compound  system  functional  remark  result
interstitial hydrogen in amorphous indium tungsten zinc oxide (In:W:Zn = 3:1:2)  electron chemical potential at the CBM, ½H2 as the reservoir  HISS  a learned potential made the glass; not checked against measurements; single trapped electrons weren't searched, and may be lower in hybrids  standard deviation over samples of the formation energy at the most stable site (charge +1) 0.18 eV; standard deviation over samples of the formation energy at the most stable site (charge -1, counting only the hydride at -1) 0.20 eV
hydrogen interstitial (H_i) in amorphous In-Si oxide with In:Si = 14:1  electron chemical potential at the CBM, ½H2 as the reservoir  DD-PBE0  a learned potential made the glass; not checked against measurements  standard deviation over samples of the formation energy at the most stable site (charge +1) 0.14 eV; standard deviation over samples of the formation energy at the most stable site (charge -1, counting only the hydride at -1) 0.32 eV
interstitial hydrogen in amorphous indium tin zinc oxide (In:Sn:Zn = 1:1:1)  electron chemical potential at the CBM, ½H2 as the reservoir  DD-PBE0  a learned potential made the glass; not checked against measurements  standard deviation over samples of the formation energy at the most stable site (charge +1) 0.15 eV; standard deviation over samples of the formation energy at the most stable site (charge -1, counting only the hydride at -1) 0.25 eV
O vacancy in amorphous In–Ga–Zn–O with a cation ratio In:Ga:Zn of 1:1:4  electron chemical potential at the CBM, ½O2 as the reservoir  DD-PBE0  a learned potential made the glass; not checked against measurements  standard deviation over samples of the formation energy at the most stable site (charge +2) 0.20 eV